Computed values

* Y$_3$PtGe$_2$ [Pnma, orthorhombic]: r2SCAN bulk modulus B 83 GPa
* SbAsS3 [P21/c]: r2SCAN+rVV10 bulk modulus B 20 GPa
* MnFe$_6$Ga$_6$ [R-3m, rhombohedral]: r2SCAN bulk modulus B 121 GPa
* Ga$_2$SbP [I-42d, tetragonal]: r2SCAN+rVV10 bulk modulus B 71 GPa
* Mn$_3$Co [Immm, orthorhombic]: r2SCAN bulk modulus B 113 GPa
* Pd$_8$Bi [I4/mmm, tetragonal]: r2SCAN bulk modulus B 166 GPa
* Ba$_2$Cu$_4$ThO$_8$ [Cmmm, orthorhombic]: r2SCAN bulk modulus B 124 GPa
* Lu$_3$CuO$_6$ [P-1, triclinic]: r2SCAN+U bulk modulus B 167 GPa
* Co$_{16}$Ru$_{47}$Hg [Cm, monoclinic]: r2SCAN bulk modulus B 282 GPa
* In7OsAs8S32 [C2]: r2SCAN bulk modulus B 18 GPa
* BaV$_3$O$_8$ [P2$_1$/m, monoclinic]: r2SCAN bulk modulus B 73 GPa
* LaAsO4 [I41/a]: r2SCAN+rVV10 bulk modulus B 143 GPa
* ErNi4P2 [P42/mnm, no. 136]: r2SCAN bulk modulus B 187 GPa
* 12R-Ba$_4$ZrRu$_3$O$_{12}$: r2SCAN bulk modulus B 132 GPa
* pyrite-type ZnSe$_2$: LDA bulk modulus B 75 GPa
* Y4N3 [R-3m]: r2SCAN+D4 bulk modulus B 116 GPa